crystal, symmetry, case, method, remark, result
TaVB3, "Cmcm, orthorhombic", "(0 0 1) face, 9.1 Å film", TM, -, DOS near E_F (about ±0.2 eV) 0.301 states/eV per atom
Ta3Mo, Pmma, "(100) surface, 4.6 Å film", r2SCAN, -, DOS near E_F (about ±0.2 eV) 1.205 states/eV per atom
YSc2Pd4In, R-3m, -, r2SCAN, -, DOS near E_F (about ±0.2 eV) 0.522 states/eV per atom
Sc3Ru2Co, "Cmmm, orthorhombic", -, HSE06, -, DOS near E_F (about ±0.2 eV) 0.461 states/eV per atom
TiTaZnC, -, "(11-20) thin film, about 9 Å thick (on the ordered crystal's own axes), with Hf for the outermost Ti", PBEsol, -, DOS near E_F (about ±0.2 eV) 0.572 states/eV per atom
YCuP, "P-6m2, hexagonal", "(11-20) face, 9.7 Å film", r2SCAN, -, DOS near E_F (about ±0.2 eV) 0.563 states/eV per atom
TaW4Mo4, "I4/mmm, tetragonal", "(1 0 0) face, 9.5 Å film", PBEsol, doubtful, DOS near E_F (about ±0.2 eV) 0.871 states/eV per atom
Nb2RuTe4, -, "(110) thin film, about 11 Å thick (on the ordered crystal's own axes)", SCAN+rVV10, -, DOS near E_F (about ±0.2 eV) 0.429 states/eV per atom
SnSi3C2Ge2, "Fmm2, orthorhombic", -, HSE06, -, DOS near E_F (about ±0.2 eV) 0.212 states/eV per atom
Ba5ZnIn2, "Pbam, orthorhombic", "(0 1 0) face, 21.2 Å film", r²SCAN+SOC, -, DOS near E_F (about ±0.2 eV) 0.743 states/eV per atom
YMnGe, -, "(001) thin film, about 14 Å thick (on the ordered crystal's own axes), with Mg for the outermost Y", r2SCAN, -, DOS near E_F (about ±0.2 eV) 0.684 states/eV per atom; spin polarization ratio near the Fermi energy 26.99 %; maximum local spin moment 3.217 μB
ScPdAuAg, "I-4m2, tetragonal", "(1 0 0) face, 6.0 Å film", r²SCAN+D3(BJ), -, DOS near E_F (about ±0.2 eV) 0.787 states/eV per atom